Computed values

Crystal	Symmetry	Case	Functional	Remark	WF [eV]
In3Se2(1 0 0) slab	Fdd2, no. 43	film thickness 9.1 Å	HSEsol	-	4.45
MgLa3Al2(1 1 0) slab	P4/mmm, no. 123	film thickness 5.3 Å	r2SCAN meta-GGA	-	2.56
Pd3AuSn	-	(001) slab, thickness: approx. 9 Å, indexing: ordered cell, substitution: In for outermost Sn	r2SCAN meta-GGA	-	4.87
V5Mo2(1 0 0) slab	C2/m, no. 12	film thickness 9.0 Å	HSE06 hybrid DFT	-	3.85
NiAl2(1 0 0) slab	C2/m, no. 12	film thickness 12.8 Å	r2SCAN meta-GGA	-	4.49
YbPdZn	-	(001) slab, ≈8 Å thick, Yb → La substitution at the outermost Yb sites	r2SCAN meta-GGA	-	2.58
CaCo2P2(1 0 0) slab	P4/nmm, no. 129	film thickness 7.7 Å	BEEF-vdW	-	4.10
ZrSeTe	C2/m, no. 12	2D slab, thickness of 2 layers	rev-vdW-DF2	-	5.20
TaCo2In(1 1 0) slab	Fm-3m, no. 225	film thickness 4.3 Å	r2SCAN meta-GGA	-	4.56
Ba2P	Fd-3m	(110) surface, 11.6 Å film	MS-PBEl	-	2.03
Nb4VMn5(1 1 0) slab	P4/mmm, no. 123	film thickness 4.2 Å	DFT (PBEsol)	doubtful	4.41
BaAlGeF(1 0 1) slab	P4/nmm, no. 129	film thickness 15.5 Å	r2SCAN meta-GGA	-	2.13